DFT results

Crystal; Symmetry; Theory; V/N [Å3/atom]
TlInBr2; Pmmn; r2SCAN+rVV10; 32.2